Computed values

When the reaction Ru(PhEt)(chd)* + O* → Ru(cyclo[C(CH2CH2)CHCHCHCHCH])(chd)* + OH* on Ru(10-15) precovered with 5.9 O per nm² (1.69 nm² cell, PhEt: ethylbenzene, chd: 1,3-cyclohexadiene) is calculated with rev-vdW-DF2 (remark: the barrier may be far too high, as the path may not begin at the reactant's lowest pose; the layer rearranges into a higher form than its reference, and a lower one may exist; the search may have missed a lower arrangement of the layer), the C-H distance in the transition state (breaking bond) is 1.46 Å, the H-O distance in the transition state (forming bond) is 1.19 Å, the magnitude of the transition state's imaginary frequency (rigid slab) is 1366 cm-1, the net Bader charge on the adsorbate in the transition state is -0.92 e and the zero-point correction to the forward barrier is -0.18 eV.

We ran rev-vdW-DF2 on the elementary step CHC(O)CHC(O)O* + O* → CC(O)CHC(O)O* + OH* on Pt(111) and found that its C-H distance in the transition state (breaking bond) is 1.36 Å, its H-O distance in the transition state (forming bond) is 1.25 Å, its magnitude of the transition state's imaginary frequency (rigid slab) is 1495 cm-1, its net Bader charge on the adsorbate in the transition state is -1.24 e and its zero-point correction to the forward barrier is -0.16 eV.